First-principles data

Crystal  Symmetry  Case  Theory  Remark  Result
underdense amorphous InGaZnO4 of density 4.75 g/cm³  -  H atom (of a hydroxyl; nearest O at 0.968 and 2.42 Å; its O has Zn at 2.07 Å (which has 5 O), In at 2.09 Å (4 O)) at an O vacancy holding two H (charge +2; as one H on metal and a hydroxyl; the missing O was bonded to 2 In, 1 Ga and 1 Zn; nearest metals Zn at 2.0 Å, Ga at 2.1 Å, In at 2.6 Å, In at 2.7 Å and Ga at 3.3 Å)  HSE06 on r2SCAN geometries  such values missed their lab check, which had only other elements; a learned potential made the glass  ²H quadrupolar coupling constant (C_Q) 0.300 MHz; EFG asymmetry parameter η 0.09
Al  Fm-3m  free-standing 1.2 nm thick (100) film, 6 atomic layers, 300 K, current along [011]  DFT (r2SCAN)  not checked against measurements  ballistic conductance per unit width for a Fermi level shift of -0.2 eV 19.7 G₀/nm; ballistic conductance per unit width for a Fermi level shift of -0.1 eV 20.4 G₀/nm; ballistic conductance per unit width for a Fermi level shift of +0.1 eV 20.9 G₀/nm; ballistic conductance per unit width for a Fermi level shift of +0.2 eV 21.5 G₀/nm
reaction Ru(CH2CHCHCH2)(PhEt)* + O* → Ru(CH2CHCHCH)(PhEt)* + OH* on Ru(10-11)  -  PhEt: ethylbenzene  RPBE//rev-vdW-DF2  -  E_act vs. separately adsorbed reactants 1.57 eV
non-crystalline HfO2 carrying 6.7 OH per nm² of surface  -  C atom (bonded to 3 H and C) of intact adsorbed EtSH, coverage 0.84 per nm²  r2SCAN ΔSCF on r2SCAN+rVV10 geometries  its lab check passed, but had no case like this; one small patch, and a learned potential made the glass  C 1s binding energy (referenced to the vacuum level of the adsorbate-free surface, calibrated to one measured line) 289.74 eV
clean (110) surface of tungsten  -  tetrakis(dimethylamido)zirconium adsorbed on a full inhibitor layer of butanethiol (bound by BuSH → C4H9* + S* + ½ H2; 2.7 per nm²), less one molecule per cell,, 1.48 nm² cell  r2SCAN+rVV10  its electronic state is in doubt  minimum H(molecule)–W(surface) distance 2.35 Å; z(Zr, precursor) − z(top heavy atom, undisturbed layer) 1.4 Å; q_Bader of the adsorbed molecule -0.02 e
H2Se adsorbed at the fluorinated (0001) face of α-Al2O3, 15.3 bridging F per square nanometre  -  coverage 0.73 per nm², intact  r2SCAN+rVV10  -  distortion energy of the surface on adsorption 0.00 eV; distortion energy of the adsorbate, E_dist,ads 0.00 eV; interaction energy of the deformed adsorbate and surface -0.15 eV; nonlocal dispersion component of E_ads -0.11 eV; zero-point energy change upon adsorption (ΔZPE) 0.03 eV; highest-frequency harmonic mode of the adsorbate 2439 cm-1
Rh5Ga2As  Pbam  r2SCAN structure, axes c < a < b  r2SCAN+SOC  -  G/A (ballistic) across (001) 0.482 ×10¹⁵ S/m²; G/A (ballistic) across (100) 0.377 ×10¹⁵ S/m²; G/A (ballistic) across (010) 0.354 ×10¹⁵ S/m²; G/A (ballistic) across (110) 0.373 ×10¹⁵ S/m²; G/A (ballistic) across (101) 0.441 ×10¹⁵ S/m²; G/A (ballistic) across (011) 0.468 ×10¹⁵ S/m²
otherwise clean Si(001)-(2×1) surface  -  reaction C2H5* → H* + C2H4(g) (β-hydride elimination; the group's β H atom goes to a surface Si atom that is two bonds from its site) at the two atoms of one dimer (Si-C2H5 and Si-H), 2.36 nm² cell  RPBE//r2SCAN+rVV10  not checked against measurements; a state with two lone dangling bonds may have a lower, spin-polarized form  reaction energy including product desorption 1.48 eV; reaction energy, final state = products on the surface before desorption 1.34 eV; E_des of the gaseous product 0.14 eV
α-quartz SiO2  P3221  Ge on Si's site next to interstitial O, charge +2, spin 1, about C1 symmetry, nucleus: Si with 4 O at 1.55 to 1.93 Å, 2.77 Å from the atom with the most spin  r2SCAN on HSE06 geometries  the isotropic part lacks core polarization  isotropic hyperfine constant a(²⁹Si) -9.18 MHz; silicon-29 dipolar hyperfine coupling constant (A∥ − A_iso)/2 -2.53 MHz
gaseous GeH3(NH2)  -  -  PBE0-D3(BJ)  -  dipole moment μ 1.08 D; HOMO level -7.36 eV; theoretical HOMO-LUMO energy gap 6.99 eV; ZPE 128.3 kJ mol⁻¹; S°_298 275 J/(mol K); harmonic ν̃ of the most intense IR band 2164 cm-1
CF2C(O)CC(CF3)O adsorbed on Rh(211)  -  -  optB88-vdW//rev-vdW-DF2  the same calculation in rev-vdW-DF2 missed its lab check  E_f (vs. H2O(g), CH4(g), HF(g), H2(g)) 8.18 eV
YAu2Si2  I4/mmm  (111) top surface, current in that plane and perpendicular to [1-10], single crystal with fully diffuse surfaces  r2SCAN + a Boltzmann size-effect model  not checked against measurements; its bulk resistivity comes from a calculation that missed its lab check  line resistivity at 295 K (5 nm CD, aspect ratio 1) 46.2 μΩ-cm; line resistivity at 295 K (10 nm CD, aspect ratio 1) 31.7 μΩ-cm; line resistivity at 295 K (20 nm CD, aspect ratio 1) 24.5 μΩ-cm